CO adsorbed at the bare (001) facet of anatase-phase TiO2, coverage 0.78 × 10¹⁴ cm⁻², molecular state by r2SCAN+rVV10 (remark: the real surface's reconstruction is left out; the surface is metastable, as it has a lower form; a bond of the surface opens) → surface distortion energy 2.80 eV, adsorbate distortion energy 0.90 eV, adsorbate-surface interaction energy relative to the deformed fragments -5.25 eV, nonlocal correlation contribution to the adsorption energy (dispersion) -0.13 eV, ΔZPE of adsorption 0.11 eV, highest harmonic wavenumber of the adsorbate 1480 cm^-1
gas-phase ion-pair formation e⁻ + CrCp(OH) → Cr(OH)⁺ + Cp⁻ + e⁻ by r2SCAN-D4//ωB97X-D3(BJ) (remark: not checked against measurements) → thermochemical onset at 0 K 9.26 eV
the reaction Rh(hfac)(CO)2* → Rh(CO)2* + hfac* on Rh(211) precovered with 5.6 Al per nm², 1.78 nm² cell, hfac: hexafluoroacetylacetonate by r2SCAN+rVV10//rev-vdW-DF2 (remark: the same calculation in rev-vdW-DF2 missed its lab check on clean surfaces' barriers; the slab's lower magnetic state isn't used; DFT didn't follow the whole path) → saddle-point energy with respect to the gaseous reactant -4.12 eV
fourth transition state in the aqueous cleavage of the Si-N bond of Si(OSiH3)(NH2)2-NHSiH3 (a cluster model of silicon oxynitride) by H3PO4 with H3O⁺, 3 further explicit waters, etchant at 1 mol/L, its parts already together, associative path; at this point: Si-O breaks by ωB97M-V/SMD//B3LYP-D4 → Wiberg bond index (WBI) for the Si-N bond to the departing group 0.76, intrinsic atomic orbital (IAO) charge on the Si center 1.80 e, partial charge on the leaving nitrogen from intrinsic atomic orbital analysis -1.20 e
hafnium oxide, recoiling O atom, m-phase (baddeleyite, a < b < c, β = 99°), PKA coordinated by 3 Hf, 192 atoms, T = 0 K, recoil along [0.28 -0.91 -1] at 45° to a bonded-neighbour direction, passing 0.3 Å from the O atom 2.5 Å downrange, one trajectory, E_PKA = 39.1 eV by HSE06 on r2SCAN geometries (remark: not checked against measurements; the pseudopotentials are a few % off in the closest collision) → maximum potential energy along the trajectory relative to the perfect crystal 28.68 eV
p(2×2)-O on Ru(0001) at a quarter monolayer in hcp hollows, band of the antisymmetric Ru-C stretch of CH bonded to two C and Ru (the lower in wavenumber of 2 such; 3 modes per cell) at the reacting site after the step RuCp2 → C10H9Ru* + H* (RuCp2 dissociates at a C-H bond of a ring), 1.0 nm² supercell by r2SCAN+rVV10 (remark: not checked against measurements; the product may have lower forms) → infrared band strength per cell for out-of-plane polarisation 3.3 km/mol
wurtzite GaN (P63mc), interstitial Ta, net spin 1 μB at charge +4 and 0 μB at charge +3, in a metastable form at charge +3 by DD-r2SCAN (remark: the same atoms are lower as another defect; an unsure charge correction; such values missed their lab check) → classical (Franck-Condon) emission energy for radiative electron capture at charge +4 1.13 eV, vertical photoionization energy for hole emission from charge state +4 2.56 eV
clean (10-10) face of ZnO in the wurtzite structure, etch step *Zn + *OH + HBr(g) → *Zn-Br + H2O(g) (HBr turning OH into H2O; once the site has reacted with 1 HBr), 1.34 nm² supercell by r2SCAN+rVV10 → calculated thin-slab bandgap (before the etch step, surface states included) 1.26 eV, calculated thin-slab E_gap incl. surface states after reaction and desorption of any volatile product 1.27 eV
thermal ALD of CuAl2 on Al/Cu-terminated θ-CuAl2(101) from [CuI]3, then AlH(CH3)2, doses: 10 Pa for 2 s then 100 Pa for 10 s, with 5 s purges by a mean-field microkinetic model on r2SCAN+rVV10//rev-vdW-DF2 (worse than guessing on published processes) (remark: this model missed its lab check; growth may be false or begin too cold, as the functionals may put it too far downhill; growth from the precursor alone may be false; saturation is unsure, as dense layers rebuild the surface; unlimited, CVD-like growth from an endless supply of gas, off the film's composition, with solid CuI favoured; the amount may depend on the film's assumed reach; the co-reactant alone keeps depositing its own metal) → net Al GPC at 100 °C 2500 atoms/nm², net Cu GPC at 100 °C 160 atoms/nm²
amorphous In-Ga-Zn oxide (In:Ga:Zn = 2:2:1), O atom (neighbours Ga at 1.84 Å (which has 4 O), Zn at 1.92 Å (4 O), In at 2.20 Å (6 O)), defect-free, quenched sample 7, 1 eV broadening, energy scale calibrated to ZnO's measured peak by LAK with a full core hole on r2SCAN geometries (remark: not checked against measurements; a learned potential made the glass) → peak absorption cross section at the oxygen K edge (1st peak out of 4) 1.00 Mb, O K-edge XAS intensity at the top of peak 2 of 4 (as a cross section) 0.80 Mb, σ_abs at the 3rd of 4 O K-edge peaks 0.64 Mb, oxygen K-edge X-ray absorption cross section at peak 4 of 4 0.52 Mb
Si(100)-(2×1), with one OH and one H on each dimer, and every OH on the same side of the row, Hf atom (in a molecule with no bond to the surface; bonded to 3 N and 5 C) of intact adsorbed HfCp(NMe2)3, coverage 0.85 per nm² by r2SCAN on r2SCAN+rVV10 geometries (remark: the surface is metastable, as it has a lower form) → atoms-in-molecules (AIM) charge on Hf in the ground state 2.28 e, Bader charge of Hf with the core hole (hole charge included) 2.23 e, Bader electrons gained by the adsorbate upon core-hole creation (overestimates the charge transfer) 0.10
β-gallium oxide, carbon–zirconium complex (CO–ZrGa), defect charge -1, 6-fold Ga site (Ga–O 1.94–2.08 Å) and 4-fold O site (O–Ga 1.87–2.08 Å) by r²SCAN (remark: such values missed their lab check, which had only other elements) → initial-state Ga 2p core-level binding energy shift relative to the pristine crystal for an atom 2.3 Å from the defect center -0.73 eV, initial-state Ga 2p core-level binding energy shift relative to the pristine crystal for an atom 2.4 Å from the defect center -0.71 eV, initial-state Ga 2p core-level binding energy shift relative to the pristine crystal for an atom 2.6 Å from the defect center -1.05 eV